{"compound": "cubic NiBe7", "space_group": "Fm-3m", "method": "r²SCAN", "bulk modulus [GPa]": 142}
{"compound": "KIn3Se4", "space_group": "I422", "method": "r²SCAN+rVV10", "bulk modulus [GPa]": 27}
{"compound": "CaF2-type nickel disilicide", "method": "r²SCAN", "bulk modulus [GPa]": 162}
{"compound": "AlSiSe", "space_group": "R-3m", "method": "r²SCAN+rVV10", "bulk modulus [GPa]": 38}